Computed values

crystal  case  functional  remark  Si 2p initial-state shift with respect to the average binding energy in the interior of the silicon without the defect [eV]  Si 2p final-state shift, referenced to the mean peak position in the interior of the pristine Si [eV]
nitrided Si(110)/SiO₂ stack  Si atom (bonded to 1 O at 1.62 Å, 1 N at 1.75 Å and 2 Si at 2.30 to 2.38 Å; 1.8 Å from the defect's centre; 0.8 Å into the Si from the interface) at an N dangling bond (backed by two Si) (charge 0; spin moment 1 μB; 0.2 Å into the Si from the interface) in a stack  PBEsol ΔSCF on HSE06 geometries  atoms' shifts narrowly missed their lab check; one small model of the interface; the defect has rebonded away from its first site; the frozen core made Si's shifts 12% too large in test molecules  0.60  0.58